Ru(0001) surface with a 1/4 ML p(2×2) oxygen adlayer in hcp hollow sites, surface O atom (bonded to 2 Ru, and to C of the adsorbate; 0.5 Å above the adsorbate-free surface's top heavy atom) beside intact adsorbed hexafluorobutadiene, coverage 0.99 per nm² by r²SCAN on r²SCAN+rVV10 geometries (remark: at best metastable, as a reacted form is lower; a bond of the surface opens) → Bader charge of O (ground state) -1.14 e, Bader charge of O (with the core hole, counting its charge) -0.73 e
hydroxylated m-HfO2(001) at a bridging OH coverage of 7.6 nm⁻², surface O atom (bonded to 2 Hf, and to Hf of the adsorbate; 0.1 Å below the adsorbate-free surface's top heavy atom; O-Hf 2.05 to 2.15 Å, O-adsorbate Hf 2.03 Å; one of 2 alike) beside the adsorbed product of the step O-H* + O-Hf(NEtMe)3* → (O)2Hf(NEtMe)2* + HNEtMe (earlier: Hf(NEtMe)4 binds at O-H and loses NEtMe as HNEtMe), coverage 0.95 per nm² by r²SCAN on r²SCAN+rVV10 geometries (remark: the product may have lower forms) → Bader charge of O (ground state) -1.27 e, Bader charge of O (with the core hole, counting its charge) -0.78 e
OH-terminated amorphous SiO2 (4.1 OH nm⁻²), surface O atom (bonded to Si, and to Si of the adsorbate; 0.4 Å below the adsorbate-free surface's top heavy atom) beside the adsorbed product of the step O-SiCl3* + H2O → O-SiCl2(OH)* + HCl (earlier: SiCl4 binds at O-H and loses Cl as HCl), coverage 0.69 per nm² by r²SCAN on r²SCAN+rVV10 geometries (remark: one small patch, and a learned potential made the glass; the surface is metastable, as it has a lower form; the product may have lower forms) → Bader charge of O (ground state) -1.61 e, Bader charge of O (with the core hole, counting its charge) -0.90 e
hydroxylated m-ZrO2(-111) at a bridging OH coverage of 4.5 nm⁻², O atom (bonded to Mo; accepting an H bond from O) of intact adsorbed MoO2Cl2, coverage 0.75 per nm² by r²SCAN on r²SCAN+rVV10 geometries (remark: a bond of the surface opens) → Bader charge of O (ground state) -0.82 e, Bader charge of O (with the core hole, counting its charge) -0.57 e, adsorbate's gain of Bader electrons with the core hole (which overstates the charge transfer) 0.35